{"compound": "CoNiS2", "space_group": "P-4m2, No. 115", "method": "rVV10", "D(E) averaged from about 0.4 eV below to about 0.4 eV above E_F [states/eV per atom]": 1.012, "largest on-site spin moment [Bohr magnetons]": 1.315}
{"compound": "FeS2Tl", "space_group": "C2/m, No. 12", "method": "r²SCAN", "remark": "not the ground state; doubtful", "D(E) averaged from about 0.4 eV below to about 0.4 eV above E_F [states/eV per atom]": 0.681}
{"compound": "Ca2La2Al3GaSi4", "space_group": "Cm", "method": "r2SCAN+SOC", "D(E) averaged from about 0.4 eV below to about 0.4 eV above E_F [states/eV per atom]": 0.406}
{"compound": "AgPdSn", "space_group": "Pmc21, No. 26", "system": "on the lattice of AgInSn", "method": "r2SCAN+D3(BJ)", "remark": "doubtful: a control may not isolate what it is meant to, or may not be quite as described", "D(E) averaged from about 0.4 eV below to about 0.4 eV above E_F [states/eV per atom]": 0.440}
{"compound": "Co4CuNi4Ru", "space_group": "P2/m, No. 10", "method": "PBEsol+SOC", "D(E) averaged from about 0.4 eV below to about 0.4 eV above E_F [states/eV per atom]": 1.256, "largest on-site spin moment [Bohr magnetons]": 1.653, "largest orbital moment magnitude on any atom [Bohr magnetons]": 0.073}
{"compound": "TaWMo2S8", "space_group": "P3m1", "system": "+1.5% biaxial strain in the (0001) plane", "method": "r2SCAN+D3(BJ)", "D(E) averaged from about 0.4 eV below to about 0.4 eV above E_F [states/eV per atom]": 0.179, "elastic strain energy [meV/atom]": 7.183, "half-trace of the in-plane stress tensor (compression negative) [GPa]": 4.167}
{"compound": "Sb3SeTe2Y6", "space_group": "C2/m, No. 12", "method": "LDA+SOC", "D(E) averaged from about 0.4 eV below to about 0.4 eV above E_F [states/eV per atom]": 0.380}
{"compound": "NbS4W", "space_group": "P2/m, No. 10", "method": "LDA", "D(E) averaged from about 0.4 eV below to about 0.4 eV above E_F [states/eV per atom]": 0.462}
{"compound": "MgCuAl", "space_group": "Imma", "method": "r²SCAN", "D(E) averaged from about 0.4 eV below to about 0.4 eV above E_F [states/eV per atom]": 0.241}
{"compound": "ZrTiPbO2", "space_group": "Cmcm", "method": "r²SCAN", "D(E) averaged from about 0.4 eV below to about 0.4 eV above E_F [states/eV per atom]": 0.456, "spin polarization near E_F [%]": 60.42, "highest zone-center phonon frequency of the computed cell [cm^-1]": 589.2, "largest on-site spin moment [Bohr magnetons]": 0.880, "energy relative to the composition-weighted average of Zr2PbO2 and Ti2PbO2 in their I4/mmm forms [meV/atom]": -1.348}
{"compound": "θ-MnN", "space_group": "I4/mmm", "system": "+1.6% biaxial strain in the (001) plane", "method": "SCAN", "D(E) averaged from about 0.4 eV below to about 0.4 eV above E_F [states/eV per atom]": 0.299, "largest on-site spin moment [Bohr magnetons]": 3.633, "experiment": "unstrained MnN (θ, tetragonally distorted rocksalt, I4/mmm): ordered moment = 3.3 μB (for Mn, 298 K, neutron powder diffraction)"}
{"compound": "Ag2CuSn", "space_group": "C2/m, No. 12", "method": "PBEsol", "D(E) averaged from about 0.4 eV below to about 0.4 eV above E_F [states/eV per atom]": 0.305, "highest zone-center phonon frequency of the computed cell [cm^-1]": 182.8}
{"compound": "MnPd", "space_group": "P4/mmm, No. 123", "method": "HSE06", "D(E) averaged from about 0.4 eV below to about 0.4 eV above E_F [states/eV per atom]": 0.312, "largest on-site spin moment [Bohr magnetons]": 4.527, "experiment": "MnPd (CuAuI type, P4/mmm): ordered moment = 4.4 μB (for Mn, 298 K, neutron diffraction)"}
{"compound": "Cs2TaF4", "space_group": "Fmmm", "method": "r2SCAN+D3(BJ)", "D(E) averaged from about 0.4 eV below to about 0.4 eV above E_F [states/eV per atom]": 0.751}
{"compound": "Ca2Pd2Zn", "space_group": "C2/m, No. 12", "method": "optPBE-vdW", "D(E) averaged from about 0.4 eV below to about 0.4 eV above E_F [states/eV per atom]": 0.412}
{"compound": "CdIr3Mg2Ru3Ti3", "space_group": "Imm2, No. 44", "method": "LAK", "D(E) averaged from about 0.4 eV below to about 0.4 eV above E_F [states/eV per atom]": 0.650}
{"compound": "Nb3IrNi2", "space_group": "P4/mmm", "method": "HISS", "D(E) averaged from about 0.4 eV below to about 0.4 eV above E_F [states/eV per atom]": 0.625}
{"compound": "Au8SeF6", "space_group": "R-3", "system": "on the lattice of Au8SF6", "method": "r²SCAN", "D(E) averaged from about 0.4 eV below to about 0.4 eV above E_F [states/eV per atom]": 0.155}
{"compound": "BrCa4ISTe", "space_group": "P2/m, No. 10", "method": "r2SCAN+D3(BJ)-ATM+SOC", "D(E) averaged from about 0.4 eV below to about 0.4 eV above E_F [states/eV per atom]": 0.448, "energy relative to the composition-weighted average of Ca4TeSI2 and Ca4TeSBr2 in their P2/m forms [meV/atom]": 20.94}
{"compound": "NbTa4", "space_group": "P-1, No. 2", "method": "r²SCAN", "D(E) averaged from about 0.4 eV below to about 0.4 eV above E_F [states/eV per atom]": 1.298}
{"compound": "Au", "space_group": "Fm-3m", "method": "optB88-vdW", "D(E) averaged from about 0.4 eV below to about 0.4 eV above E_F [states/eV per atom]": 0.286}
{"compound": "GaMnSn", "space_group": "I4mm, No. 107", "system": "+0.5% biaxial strain in the (001) plane", "method": "PBEsol", "D(E) averaged from about 0.4 eV below to about 0.4 eV above E_F [states/eV per atom]": 0.654, "highest zone-center phonon frequency of the computed cell [cm^-1]": 209.8, "largest on-site spin moment [Bohr magnetons]": 2.596, "elastic strain energy [meV/atom]": 0.333, "half-trace of the in-plane stress tensor (compression negative) [GPa]": 0.662}
{"compound": "NiPtAu8", "space_group": "P4/m", "method": "vdW-DF", "remark": "doubtful: the average over energy may be far from the value at the Fermi level itself, and can even change the other way", "D(E) averaged from about 0.4 eV below to about 0.4 eV above E_F [states/eV per atom]": 0.688}
{"compound": "TaNb2", "space_group": "P4/mmm", "method": "r²SCAN", "D(E) averaged from about 0.4 eV below to about 0.4 eV above E_F [states/eV per atom]": 1.352, "highest zone-center phonon frequency of the computed cell [cm^-1]": 207.7}